First-principles data

Experiment gives CdO (Fm-3m) a mean surface energy of 0.5 J/m² (rough surface enthalpy from heat of dissolution of powder, heat of solution calorimetry). When cadmium oxide(0001) surface (space group P63/mmc, No. 194) (9.5 Å film) is calculated with r2SCAN+D4+SOC (remark: doubtful: it includes the strain energy of another functional's geometry), the γ_surf is 0.76 J/m2.